Calculated properties

hydrogenated amorphous silicon, with 10% H (modelled as H12Si108), reaction Si-Si + H2 → Si-H + H-Si of one molecule with one Si-Si bond, at one 2.44 Å bond picked as typical, with the attacked Si bonded to 4 Si, and the leaving Si to 4 Si at angles of 99°, 107° and 132° to the bond
functional: transition-state theory on r²SCAN+rVV10
remark: not checked against measurements; a learned potential made the glass; other bonds change too; some cells of the glass have a lower form; may be several orders of magnitude too high; the highest of 4 saddles; rough, as the saddle's unstable mode wasn't resolved; no tunnelling or back reaction
log10(r/s⁻¹) for the per-bond rate r at 25 °C and an equilibrium gas pressure of 1 bar: -32.6

amorphous HfSiO4 network, reaction Hf-O + H2O → Hf-OH + H-O of one molecule with one Hf-O bond, at a representative 1.98 Å Hf–O bond, with the attacked Hf coordinated by 6 O, and the leaving O by 1 Si and 1 Hf at 134° to that bond
functional: transition-state theory on r²SCAN+rVV10
remark: not checked against measurements; a learned potential made the glass; other bonds change too; may be several orders of magnitude too high; the search is unsure in glasses with a metal; the attacked bond doesn't fully break; no tunnelling or back reaction
log10(r/s⁻¹) for the per-bond rate r at 25 °C and an equilibrium gas pressure of 1 bar: -15.4

amorphous CaMgSi2O6, reaction Mg-O + H2O → Mg-OH + H-O of one molecule with one Mg-O bond, at one 2.02 Å bond picked for a low transition state and for a low product, with the attacked Mg bonded to 5 O, and the leaving O to 1 Si, 1 Mg and 1 Ca at angles of 88° and 118° to the bond
functional: transition-state theory on r²SCAN+rVV10
remark: not checked against measurements; a learned potential made the glass; other bonds change too; may be several orders of magnitude too high; the search is unsure in glasses with a metal; the attacked bond doesn't fully break; includes a lasting rearrangement of the glass; no tunnelling or back reaction
log10(r/s⁻¹) for the per-bond rate r at 25 °C and an equilibrium gas pressure of 1 bar: 8.8

amorphous Al2SiO5 network, reaction Al-O + H2O → Al-OH + H-O of one molecule with one Al-O bond, attack at the Al of one AlO4 unit, 1.81 Å bond taken as typical, leaving O shared by 3 Al at 110° and 115° to this bond
functional: transition-state theory on r²SCAN+rVV10
remark: not checked against measurements; a learned potential made the glass; other bonds change too; the search is unsure in glasses with a metal; the attacked bond doesn't fully break; no tunnelling or back reaction
log10(r/s⁻¹) for the per-bond rate r at 400 °C and an equilibrium gas pressure of 1 bar: -7.8
log10(r/s⁻¹) for the per-bond rate r at 900 °C and an equilibrium gas pressure of 1 bar: -2.5